Simulation summary

surface reaction Al(CH3)3(ads) → Al(CH3)2(ads) + CH3(ads) on Mo(110) at an initial CH3 coverage of 7.1 nm⁻², A = 1.12 nm² | RPBE//rev-vdW-DF2 (remark: the layer rearranges into a higher form than its reference, and a lower one may exist; getting through the layer probably has a higher barrier; the reactant is unbound in this method, so this means little) | intrinsic activation energy of the surface step, from the adsorbed reactant 1.94 eV
the reaction CHCCCH* → CHCCC* + H* on Ru(10-15) | rev-vdW-DF2 (remark: this method missed its lab check) | intrinsic activation energy of the surface step, from the adsorbed reactant 0.77 eV | energy of the activated complex relative to the reactant in the gas phase -4.19 eV